TiAl2 [P-3m1] / DFT-r2SCAN / density of states within about 0.2 eV of the Fermi energy 0.859 states/eV per atom
InGaNAs [R3m], +4.5% shear strain between [0001] and [1-100] / PW91+SOC (remark: doubtful: the k-mesh, or the interpolation on it, may be too coarse) / density of states within about 0.2 eV of the Fermi energy 0.100 states/eV per atom